Calculated properties

* diamond cubic Si (space group Fd-3m), vacancy of Si next to interstitial F, charge 0, spin 1/2, about Cs symmetry, nucleus: Si with 4 Si at 2.36 Å, 5.85 Å from the atom with the most spin, mean of 2 alike: PBEsol on HSE06 geometries atomic spin population (Voronoi partitioning) 0.018 electrons